WMoCuAl5 in P4/mmm (under +1.5% shear between [110] and [001]) was studied in PBEsol, where its average nearest-neighbor distance equals 2.654 Å, its min. Al–1NN distance equals 2.653 Å and its distance from aluminum to the furthest atom in its first coordination sphere equals 2.864 Å.
Al2NI in P-6m2 (on the lattice of Ga2NI) was studied in r2SCAN+rVV10, where its average nearest-neighbor distance equals 2.426 Å and its average first-shell bond length around the Al site equals 2.124 Å.
Within PBE+D3(BJ), NbMoS3Se in P3m1 (uniaxial strain ∥ [1-100]: +1%, transverse dimensions constant) is found to have an average nearest-neighbor distance of 2.455 Å, a min. Se–1NN distance of 2.535 Å and a distance from selenium to the furthest atom in its first coordination sphere of 2.542 Å.
tetragonal HfO2 was studied in PBEsol (remark: doubtful), where its average nearest-neighbor distance equals 2.057 Å, its min. O–1NN distance equals 2.057 Å and its distance from oxygen to the furthest atom in its first coordination sphere equals 2.057 Å.
Within PBE+D3(BJ), MoVS2Se2 in P-6m2 (biaxially strained by +2.4% in the (0001) plane, cell otherwise fixed) is found to have an average nearest-neighbor distance of 2.457 Å, a min. V–1NN distance of 2.481 Å and a distance from vanadium to the furthest atom in its first coordination sphere of 2.481 Å.
Within PBEsol, GaIn6P7 in R3m (biaxially strained by -2.4% in the (0001) plane, cell otherwise fixed) is found to have an average nearest-neighbor distance of 2.462 Å, a min. In–1NN distance of 2.488 Å and a distance from indium to the furthest atom in its first coordination sphere of 2.523 Å.
ordered AlTa0.5Nb0.5O4 in Cm (uniaxial strain ∥ [010]: -4.5%, transverse dimensions constant) was studied in PBEsol, where its average nearest-neighbor distance equals 1.833 Å, its min. Ta–1NN distance equals 1.808 Å and its distance from tantalum to the furthest atom in its first coordination sphere equals 2.257 Å.
A 2D sheet of ordered TiSe0.25S1.75 (uniaxial Δa/a0 = -0.75%, with a the shortest lattice vector) was studied in PBEsol (remark: doubtful: the cells may differ in a second way, such as a distortion that only some of them made, so their differences needn't come from the stated change), where its average nearest-neighbor distance equals 2.386 Å, its min. Se–1NN distance equals 2.503 Å, its distance from selenium to the furthest atom in its first coordination sphere equals 2.570 Å and its in-plane transverse strain equals 0.172 %.
Within PBEsol, TaVO5 in P21/m (uniaxial strain ∥ [100]: +1%, transverse dimensions constant) is found to have an average nearest-neighbor distance of 1.797 Å, a min. Ta–1NN distance of 1.861 Å and a distance from tantalum to the furthest atom in its first coordination sphere of 2.226 Å.
Within PBE, SiSeH2 in P4/mmm (on the lattice of SiTeH2) is found to have an average nearest-neighbor distance of 1.966 Å and an average Se-site bond length (2 nearest neighbors) of 2.735 Å.
VC in Fm-3m (lattice parameters set to TiC values) was studied in PBEsol, where its average nearest-neighbor distance equals 2.147 Å and its average V-site bond length (6 nearest neighbors) equals 2.147 Å.
Within PBEsol, Co2PAs2Cl in P21 (under +2.4% shear between [001] and [010]) is found to have an average nearest-neighbor distance of 2.265 Å, a min. As–1NN distance of 2.233 Å and a distance from arsenic to the furthest atom in its first coordination sphere of 2.596 Å.
rocksalt HfN was studied in LDA (remark: doubtful), where its average nearest-neighbor distance equals 2.234 Å.
RuAl in Pm-3m (lattice parameters set to NiAl values) was studied in LDA, where its average nearest-neighbor distance equals 2.456 Å and its average Ru-site bond length (8 nearest neighbors) equals 2.456 Å.
Within PBEsol, ordered Sc0.4Ga0.2Al0.4N in R3m (lattice parameters set to In2GaAl2N5 values) is found to have an average nearest-neighbor distance of 1.967 Å and an average Sc-site bond length (4 nearest neighbors) of 2.076 Å.
A 2D sheet of Bi2ScSbTe6 was studied in r2SCAN, where its average nearest-neighbor distance equals 2.969 Å, its vertical height h between the lowest and highest atoms equals 7.421 Å, its cell length a equals 4.305 Å, its b equals 7.545 Å and its average Sc-site bond length (6 nearest neighbors) equals 2.987 Å.
AgY2Ge2 in P4/mbm (lattice parameters set to MgY2Ge2 values) was studied in PBE, where its average nearest-neighbor distance equals 2.789 Å and its average Ag-site bond length (4 nearest neighbors) equals 2.874 Å.
SrS in Fm-3m (on the lattice of SrSe) was studied in r2SCAN, where its average nearest-neighbor distance equals 3.140 Å and its average S-site bond length (6 nearest neighbors) equals 3.140 Å.
Within r2SCAN, SnWO5 in I4mm (lattice parameters set to VWO5 values) is found to have an average nearest-neighbor distance of 1.802 Å and an average Sn-site bond length (5 nearest neighbors) of 1.894 Å.
Within r2SCAN+rVV10, SnSeTe in P63mc (lattice parameters set to MoSeTe values) is found to have an average nearest-neighbor distance of 2.807 Å and an average Sn-site bond length (6 nearest neighbors) of 2.882 Å.
ZnCdPb4O6 in Cm (on the lattice of ZnCdSn4O6) was studied in PBE, where its average nearest-neighbor distance equals 2.163 Å and its average Pb-site bond length (4 nearest neighbors) equals 2.297 Å.
MnFeCo6 in P4/mmm was studied in PBE, where its average nearest-neighbor distance equals 2.495 Å, its cell length a equals 3.542 Å and its average Co-site bond length (12 nearest neighbors) equals 2.505 Å.
Within PBE, a sheet of WNbS3Se is found to have an average nearest-neighbor distance of 2.454 Å, a vertical height h between the lowest and highest atoms of 3.281 Å, a cell length a of 3.304 Å, a b of 5.735 Å and an average Nb-site bond length (6 nearest neighbors) of 2.508 Å.
dolomite CaMgC2O6 in R-3 (-3.6% biaxial strain in the (0001) plane, other dimensions held) was studied in PBEsol, where its average nearest-neighbor distance equals 1.459 Å, its min. Ca–1NN distance equals 2.291 Å and its distance from calcium to the furthest atom in its first coordination sphere equals 2.291 Å.